Crystal, Symmetry, Method, Remark, Formation energy from the elements [eV per atom]
Fe6CoNiB8, Pm, DFT-PBEsol, -, -0.44
ordered RuP₀.₅As₀.₅, Pmc2₁, SevenNet-l3i5 (machine-learned potential), -, -0.40
cubic CsPbCl₃, Pm3̄m, PET-OMAD-S (machine-learned potential), -, -1.54
WAu₇ intermetallic, Im3̄m, DFT-r2SCAN, -, 0.43
HfSnO₄ (hafnium tin oxide), P2₁/m, DFT-PBEsol, doubtful: it includes the strain energy of another functional's geometry, -2.56
ordered Li₂Zr₀.₅Ti₀.₅O₃, C2, DFT-PBEsol, -, -2.78
SiSn, Amm2, DFT-PBEsol, -, 0.12
ordered In₀.₂₅Ga₀.₂₅Al₀.₅As₀.₅Sb₀.₅, Fmm2, DFT-PBEsol, -, -0.19
ScInGaAlS6, Cm, DFT-PBEsol, -, -1.02
ordered Hf₀.₅Ti₂.₅CrN₄, I4/mmm, vdW-DF2, not the ground state; doubtful: it includes the strain energy of another functional's geometry, -1.55
GeSSe, Pc, DFT (LDA), -, -0.30
ordered GaAs₀.₅Sb₀.₅, P3m1, PET-OMAD-S+D3(BJ) (machine-learned potential), -, -0.13